Calculated properties

amorphous SiO2 surface with 4.1 F atoms per nm², inhibitor layer of aniline (bound by aniline + F* → C6H6N* + HF), 1.45 nm² cell
functional: HSE06-D3(BJ)//r²SCAN+rVV10
remark: r2SCAN+rVV10 missed its lab check on layers' densities and losses; one patch of a glass that a learned potential made; the full layer is unfavourable at 200 °C and 100 Pa; the slab has a lower form; this layer may not form
reaction energy per additional molecule on increasing the coverage from 2.8 to 3.4 nm⁻²: 0.32 eV
reaction energy per additional molecule on increasing the coverage from 3.4 to 4.1 nm⁻²: 1.02 eV